## α-stannous oxide [#129], Au atom occupying a Sn lattice site
r2SCAN+rVV10 with HSE06 band edges + a hydrogenic model with r2SCAN's band mass results
remark: an unsure finite-size correction; spin-orbit coupling matters here, and is left out; less sure for a partly filled d or f shell; this method missed its lab check
(-1/0) level relative to the valence band maximum: 0.11 eV
(-1/0) level's depth below the conduction band minimum: 0.16 eV

## clean silicon (001) surface with a 2×1 reconstruction, reaction NH3(g) → NH2* + H* (dissociative adsorption) at neighbouring atoms of two dimers in one row (bare Ge and bare Ge), 2.36 nm² surface cell
transition-state theory on r2SCAN+rVV10 results
remark: this method missed its lab check on barriers; a state with two lone dangling bonds may have a lower, spin-polarized form; the adsorbed state is at another site
log10 k_ads→TS (k in s⁻¹) at 400 °C: 1.5
log10 k_ads→TS (k in s⁻¹) at 600 °C: 4.0
log10 k_ads→TS (k in s⁻¹) at 800 °C: 5.6
log10 k_ads→TS (k in s⁻¹) at 1000 °C: 6.8

## amorphous SiO2 with 4.1 OH/nm², bis(cyclopentadienyl)dimethylhafnium adsorbed, 1.45 nm² supercell
ωB97M-V//r2SCAN+rVV10 results
remark: not checked against measurements; one patch of a glass that a learned potential made; the slab has a lower form
adsorption energy of the intact molecule, negative when bound: -1.30 eV

## hexagonal wurtzite AlN with a cation-site Zn fraction of 8.33% and an anion-site O fraction of 8.33%, 0 GPa, one Al44Zn4N44O4 quasirandom supercell, spatially uniform +P to −P switching through P6_3/mmc
HSE06 on r2SCAN+rVV10 geometries results
remark: not checked against measurements
polarization switching barrier: 223.7 meV per formula unit

## amorphous InGaZnO4 of low density (5.53 g/cm³), In atom (neighbours O at 2.13, 2.17, 2.17, 2.21 and 2.35 Å; nearest metal Zn at 3.06 Å; 2.86 Å from the defect) at interstitial H (charge +1; as a hydroxyl; nearest metals In at 2.6 Å, In at 2.6 Å, In at 2.7 Å, Ga at 2.8 Å and Ga at 2.8 Å)
r²SCAN results
remark: not checked against measurements; a learned potential made the glass; includes a lasting rearrangement of the glass; without the cell's charged background, about 0.2 eV higher per unit of positive charge; with the core hole its sign may differ
In 1s binding energy shift in the initial-state approximation, relative to the In mean in the pristine film: 0.83 eV
defect-induced initial-state shift in the In 1s binding energy of the same atom: 0.43 eV

## Ru(0001) surface covered by disordered RuO2 with 3.8 OH/nm² (Ru native-oxide model), MoCl5 adsorbed on a full inhibitor layer of (dimethylamino)trimethylsilane (bound by SiMe3(NMe2) + H* → SiC3H9* + C2H7N; 2.5 per nm²), less one molecule per cell,, 1.57 nm² supercell
transition-state theory on rev-vdW-DF2//r2SCAN+rVV10 results
remark: not checked against measurements; its electronic state is in doubt; one patch of a glass that a learned potential made; with estimated vibrations
Arrhenius activation energy E_a,des for desorption of the intact molecule, T = 400 °C: 1.48 eV
log10 of the molecular desorption rate constant in s⁻¹ at 250 °C: 4.7
log10 of the molecular desorption rate constant in s⁻¹ at 400 °C: 7.9
log10 of the molecular desorption rate constant in s⁻¹ at 550 °C: 9.9

## monoclinic zirconium oxide [#14], La atom occupying a Zr lattice site, charge 0, spin 1/2, about C1 symmetry, nucleus: Zr with 7 O at 2.03 to 2.33 Å, 3.93 Å from the atom with the most spin
PBEsol on HSE06 geometries results
remark: a lower, rearranged state exists
C_Q(⁹¹Zr): 22.5 MHz
net unpaired spin inside the atomic Voronoi polyhedron: 0.006 electrons

## 2H-aluminum nitride, Y atom occupying an Al lattice site neighboring an Al vacancy, spin magnetic moments of 2 and 1 μB in charge states -1 and -2, respectively, metastable in charge state -1
HSE results
remark: such values missed their lab check
luminescence band width at 0 K for capture of an electron by the defect with charge -1: 0.51 eV
luminescence band width at 0 K for capture of a hole by the defect with charge -2: 0.42 eV

## electron-impact production of O⁺ from gaseous YO with neutral Y and 2 free electrons in the final state
PBE0-D3(BJ)//ωB97X-D3(BJ) results
remark: not checked against measurements; an atom's spin-orbit lowering may be too small
thermochemical threshold at 0 K: 20.96 eV

## gaseous Ru(NMe2)2, name: bis(dimethylamido)ruthenium
r2SCAN-D4//ωB97X-D3(BJ) results
remark: the singlet is spin-contaminated, so the true gap is probably about twice this
singlet–triplet splitting ΔE_ST (singlet minus triplet, no ZPE): 0.25 eV

## amorphous In-Ga-Zn oxide (In:Ga:Zn = 2:2:1), O atom (bonded to 3 In and 1 Ga; to 2 In and 1 Ga without the defect; 3.74 Å from the defect) at interstitial H (charge -1; as a hydroxyl; nearest metals In at 2.6 Å, In at 2.6 Å, In at 2.8 Å, Zn at 3.1 Å and In at 3.2 Å)
r²SCAN results
remark: such values missed their lab check; a learned potential made the glass; metals trap two of the electrons, and in HSE06 such forms are almost never as stable as charge +1; includes a lasting rearrangement of the glass
¹⁷O QCC (C_Q): -4.55 MHz
asymmetry parameter η of the electric field gradient tensor: 0.74

## perovskite SrTiO3 with 4 Ca for Sr in 8 formula units, one quasi-random cell, (001) film at +3% biaxial strain, space group Pm, pseudocubic axes a ≤ b
GGA-PBEsol results
remark: the same calculation in r2SCAN+rVV10 missed its lab check; the perovskite cell's tilts and polarity may come from its cation order; for one orientation of the dopants; the cell is polar, so this may be a frozen ferroelectric's response; r2SCAN+rVV10 missed a lab check of how strain shifts anatase's soft mode; omits the quantum motion that keeps real SrTiO3 non-polar
frequency of the a-polarised soft phonon: 156 1/cm
frequency of the b-polarised soft phonon: 71 1/cm
soft-mode wavenumber along c: 106 1/cm
soft-mode fraction of the ionic dielectric constant along a: 0.14
fractional soft-mode contribution to ε_ion along b: 0.30
soft-mode fraction of the ionic dielectric constant along c: 0.12

## amorphous TiO2, reaction Ti-O + H2O → Ti-OH + H-O of one molecule with one Ti-O bond, at one 1.92 Å bond picked as typical, with the attacked Ti bonded to 6 O, and the leaving O to 3 Ti at angles of 97° and 155° to the bond
r2SCAN on r2SCAN+rVV10 geometries results
remark: the same calculation in r2SCAN+rVV10 missed its lab check on reaction energies; a learned potential made the glass; other bonds change too; the search is unsure in glasses with a metal; the attacked bond doesn't fully break
ΔE_r with respect to the isolated gas molecule and the empty glass host (exothermic if < 0): 0.58 eV

## 4H-silicon carbide [#186], B atom occupying a C lattice site neighboring a Cl atom occupying a C lattice site, 4H polytype, charge 0, C1 symmetry, local vibrational mode: the only one, mainly a stretch of Si-B
RPBE at r2SCAN's lattice results
remark: may lie within the host's longitudinal optical band
harmonic frequency ω: 970 1/cm

## wurtzite GaN [P63mc], Ge on Ga's site next to interstitial H, net spin 1 μB at charge +1 and 0 μB at charge 0, in a metastable form at charge +1
DD-r2SCAN results
remark: one charge is never the lowest (negative U); the pair isn't bound at some charges
generalised configuration coordinate offset ΔQ between the +1 and 0 charge states: 2.32 amu^½ Å
largest shift in atomic position between the relaxed +1 and 0 charge states: 0.30 Å

## conversion of adsorbed Ru(C2H5) and adsorbed oxygen into adsorbed Ru(CH3CH) and adsorbed OH on Ru(10-15)
rev-vdW-DF2 results
remark: this method missed its lab check
E_a relative to separately adsorbed reactants: 1.18 eV